Calculated properties

Ag2ZnCl4 (space group I-42m) was studied in PBEsol, where its elastic constant C13 equals 12.79 GPa, its elastic constant C33 equals 17.29 GPa, its elastic constant C44 equals 5.88 GPa, its Poisson's ratio (Hill average) equals 0.383, its longitudinal speed of sound in a polycrystal equals 2.126 km/s and its transverse speed of sound in a polycrystal equals 0.927 km/s.
Within PBEsol, tetragonal ordered Mg0.2Zn0.8Se (space group I-4) is found to have an elastic constant C13 of 50.80 GPa, an elastic constant C33 of 81.73 GPa, an elastic constant C44 of 34.23 GPa, a Poisson's ratio (Hill average) of 0.321, a longitudinal speed of sound in a polycrystal of 4.381 km/s and a transverse speed of sound in a polycrystal of 2.249 km/s.